DFT results

## Ba2Mg4Sb3As (Cm)
LDA results
energy of mixing ΔE_mix (reference states: BaMg₂Sb₂ and BaMg₂As₂, both in space group P3̄m1): 12.19 meV per atom